Computed values

formula; space group; functional; result
ruthenium phosphide RuP₃; P1̄, triclinic; rev-vdW-DF2; "closest P–P separation 2.200 angstrom; nearest P–Ru separation 2.299 angstrom; closest Ru–Ru separation 2.814 angstrom"
vanadium phosphide V₄P₃; Cmcm, orthorhombic; rev-vdW-DF2; "closest P–P separation 3.084 angstrom; nearest P–V separation 2.322 angstrom; closest V–V separation 2.634 angstrom"
zinc tetraphosphide; P4₁2₁2, tetragonal; rev-vdW-DF2; "closest P–P separation 2.199 angstrom; nearest P–Zn separation 2.528 angstrom"